compound & symmetry & system & method & remark & result \\
\hline
reaction Ru(dmpd)2(g) + 28 O3(g) → Ru(s) + 14 CO2(g) + 11 H2(g) + 28 O2(g) & - & dmpd: 2,4-dimethylpentadienyl & CCSD(T) with measured sublimation enthalpies & - & reaction enthalpy at 298 K -100.25 eV \\
the gas-phase dissociative ionization e⁻ + EtNH2 → CH3CHNH2⁺ + H + 2 e⁻ & - & parent molecule: ethylamine & CCSD(T)//ωB97X-D3(BJ) & - & thermochemical threshold energy at 0 K 9.57 eV \\
bare (100) face of TiN & - & reaction [C2H5S]* + MoO2Cl2 → Cl* + [C2H5S]MoO2Cl at a full inhibitor layer of ethanethiol (bound by EtSH → C2H5S* + ½ H2; 5.0 per nm²), A = 1.78 nm² per cell & rev-vdW-DF2//r²SCAN+rVV10 & not checked against measurements; other bonds change too & reaction energy (from the separated reactants to the separated products) 0.03 eV \\
GaF$_3$ (01$\bar{1}$2) with one GaF$_3$ unit added & - & reaction Ga* + 3 F* + 2 SiCl4(g) → GaFCl2(g) + 2 SiFCl3(g) at the added Ga atom (originally bonded to 6 F), surface area of 2.01 nm² per cell & ωB97M-V//r²SCAN+rVV10 & r2SCAN+rVV10 missed its lab check on which materials etch & overall reaction energy per atom removed 0.94 eV \\
otherwise H-covered Si(001)-2×1 & - & reaction SiH2* → Si* + H2(g) (elimination from an adsorbed fragment; the group's H leaves with one of its own H atoms) bridging neighbouring atoms of two dimers in one row (Si and Si), 2.36 nm² cell & r²SCAN+rVV10 & - & H-H distance at the transition state (a bond that the reaction forms) 1.05 Å; Si-H distance at the transition state (a bond that the reaction breaks, shorter of two) 1.59 Å; Si-H distance at the transition state (a bond that the reaction breaks, longer of two) 1.64 Å; lower bound on the transition state's imaginary frequency 908 cm-1 \\
fragmentation of Cu(111)-bound SiH$_3$OC(CF$_3$)(CHC(CF$_3$)(O)) into SiH$_3$ and hexafluoroacetylacetonate (hfac) adsorbates & - & hfac: hexafluoroacetylacetonate & harmonic transition-state theory on optB88-vdW//rev-vdW-DF2 & the same calculation in rev-vdW-DF2 missed its lab check on barriers; it probably has a faster way to split & log10 of the forward rate constant in s⁻¹ (200 °C) 6.2; log10 of the forward rate constant in s⁻¹ (300 °C) 7.3; log10 of the forward rate constant in s⁻¹ (400 °C) 8.2; log10 of the backward rate constant in s⁻¹ (300 °C, per site at unit coverages) 7.6; log10 of the reaction probability per collision from the gas (300 °C) -3.1 \\
Si-doped layered hexagonal Al$_{0.75}$Sc$_{0.25}$N with charge-compensating cation vacancies (Si on 18.8%, vacancies on 6.25% of cation sites), layers held flat & - & fully relaxed, single Al$_{24}$Sc$_{12}$Si$_9$N$_{48}$ SQS & DFT (r2SCAN) & not checked against measurements & lattice constant a 3.360 Å; lattice constant c 4.262 Å \\
zinc blende Al$_{0.75}$Sc$_{0.25}$N co-doped with 2.08% Ca and 2.08% Zr on the cation sites & - & fully relaxed, single Al$_{34}$Sc$_{12}$ZrCaN$_{48}$ SQS & DFT (PBEsol) & not checked against measurements & lattice constant a 4.524 Å \\
fluorite-type AuGa$_2$ & - & - & RPBE & not checked against measurements & product ρλ of resistivity and mean free path (constant mean free path) 10.5 ×10⁻¹⁶ Ω m² \\
amorphous SiO$_2$ surface with an OH density of 4.1 nm⁻² & - & reaction O-H* + Mo(cht)(CO)3 → O-Mo(CO)3(cht·H)* (Mo(cht)(CO)3 = tricarbonyl(cycloheptatriene)molybdenum) at a full inhibitor layer of bis(dimethylamino)dimethylsilane (bound by SiMe2(NMe2)2 + H* → SiC4H12N* + C2H7N; 2.1 per nm²), less one molecule per cell,, A = 1.45 nm² per cell & r²SCAN+rVV10 & one patch of a glass that a learned potential made; the reference layer relaxed to a lower form; the slab has a lower form & reacting H-C distance at the transition state 1.26 Å; reacting Mo-O distance at the transition state 3.07 Å; reacting O-H distance at the transition state 1.46 Å; reacting Mo-C distance at the transition state 2.52 Å \\
the 180° domain wall on (010) in polar orthorhombic (Pca21) Hf0.917La0.042Ta0.042O2 & - & with the tetragonal pattern kept and the polar layers in register, one random arrangement of 216 sites & r²SCAN on r²SCAN+rVV10 geometries & not checked against measurements & mean barrier for the wall to move one step, held flat (with oxygen staying in its cation tetrahedron) 99 mJ/m² \\
a 3-atom Ir cluster on Ge(100)-(2×1), with one H on each dimer atom & - & lowest form found, including any reaction with the surface & rev-vdW-DF2 & the same calculation in r2SCAN+rVV10 missed its lab check; it reacts with the surface, and a lower structure may well be missing & binding energy per atom against isolated adatoms (positive if bound) 0.79 eV; energy per atom relative to the bulk metal 1.25 eV; binding energy per atom against free atoms (positive if bound) 6.46 eV \\
hydroxylated monoclinic HfO$_2$($\bar{1}$11) with terminal and bridging OH densities of 2.3 and 2.3 nm⁻² respectively & - & band of the Hf-O stretch of OH bonded to Hf (one mode per cell) at the reacting site before the step O-H* + MoO2Cl2 → O-MoO2Cl* + HCl, in-plane cell area of 1.3 nm² & rev-vdW-DF2 & such values missed their lab check in r2SCAN+rVV10; less sure, as it couples to atoms that were held & harmonic wavenumber 517 cm-1 \\
gas-phase reaction BiH2(nPr) → BiH + C3H8 & - & - & PBE0-D3(BJ) & - & magnitude of the transition state's imaginary frequency 1220 cm-1; Bi-H distance in the transition state (breaking bond) 1.822 Å; Bi-C distance in the transition state (breaking bond) 2.544 Å; C-H distance in the transition state (forming bond) 1.552 Å \\
monoclinic ZrO$_2$ & P2$_1$/c & V$_{O}$ defect, charge -1, spin 1/2, on the O site with 4 Zr at a mean 2.21 Å, about C1 symmetry, nucleus: Zr with 6 O at 2.07 to 2.26 Å, 3.43 Å from the atom with the most spin & PBEsol on HSE06 geometries & hardly checked against measurements for such a metal; the orbital term is left out, and may be large; the isotropic part lacks core polarization & axial ⁹¹Zr hyperfine coupling b (A∥ = a + 2b) -3.45 MHz \\
vapor-phase ligand metathesis of WF$_6$ with SiCl$_4$ giving WClF$_5$ and SiCl$_3$F & - & - & PBE0-D3(BJ)//ωB97X-D3(BJ) & not checked against measurements & reaction enthalpy at 298 K -11.8 kJ/mol \\